DFT results

HSE06 predicts that a neutral arsenic vacancy defect (next to 2 Al and 2 In) in In3AlAs4 [Amm2, No. 38] (32-atom supercell, referenced to the pure elements) (remark: doubtful: it includes the strain energy of another functional's geometry) has an E_f of 3.63 eV. r²SCAN+rVV10 gives a neutral selenium vacancy defect (site 4 of 4) in Pb7SSe4Te2 [I4mm, No. 107] (28-atom supercell, referenced to the pure elements) an E_f of 2.31 eV. r2SCAN predicts that a neutral platinum-on-tellurium antisite defect in Ti6PtTe2 [P-62m, No. 189] (27-atom supercell, referenced to the pure elements) has an E_f of -0.10 eV. HSE06 predicts that a neutral Y-on-Mg antisite in Mg3Y [Pm-3m] (32-atom cell, Y-rich) (remark: doubtful: it includes the strain energy of another functional's geometry) has an E_f of 0.14 eV. HSE06 gives a neutral molybdenum vacancy defect (next to 7 Nb and 1 Ti) in TiNb5Mo6 [Immm, No. 71] (24-atom supercell, referenced to the pure elements) (remark: doubtful: it includes the strain energy of another functional's geometry) an E_f of 3.18 eV. HSE06 predicts that a neutral tin-on-germanium antisite defect in SnGeTe2 [Fdd2, No. 43] (32-atom supercell, referenced to the pure elements) (remark: doubtful: it includes the strain energy of another functional's geometry) has an E_f of -0.45 eV. SevenNet-0 (machine-learned potential) predicts that a neutral yttrium self-interstitial in Mg3Y3PdCuAl [P3, No. 143] (27-atom supercell, referenced to the pure elements) has an E_f of 2.00 eV. PBEsol predicts that a neutral calcium vacancy defect in Ca2IrO4 [Cmmm, No. 65] (28-atom supercell, referenced to the pure elements) has an E_f of 5.86 eV. PBEsol predicts that a neutral phosphorus vacancy defect in orthorhombic PVO4 [Cmcm, No. 63] (36-atom supercell, referenced to the pure elements) (remark: not the ground state) has an E_f of 3.18 eV. PBEsol predicts that a neutral O vacancy in YAlO2S [P4mm] (40-atom cell, from the pure elements) has an E_f of 6.14 eV. MACE-MPA-0 (machine-learned potential) predicts that a neutral molybdenum vacancy defect in V2MoCo [Fm-3m, No. 225] (32-atom supercell, referenced to the pure elements) has an E_f of 2.02 eV. r²SCAN-L gives neutral carbon in an interstitial position in Ti6AuAs2 [P31m, No. 157] (27-atom supercell, referenced to the pure elements) (remark: doubtful: it includes the strain energy of another functional's geometry) an E_f of 0.76 eV.